When gaseous Pd(acac)2 (name: bis(acetylacetonato)palladium) is calculated with binary-encounter-Bethe (BEB) theory on Hartree-Fock orbitals with an ωB97M-V threshold (remark: not checked against measurements; Hartree-Fock's electronic state may differ from DFT's), the electron-impact ionization rate coefficient (Maxwellian electrons, kT = 2 eV) is 7.2e-16 m³/s, the electron-impact ionization rate coefficient (Maxwellian electrons, kT = 3 eV) is 5.3e-15 m³/s, the electron-impact ionization rate coefficient (Maxwellian electrons, kT = 5 eV) is 3.5e-14 m³/s and the electron-impact ionization rate coefficient (Maxwellian electrons, kT = 10 eV) is 1.9e-13 m³/s.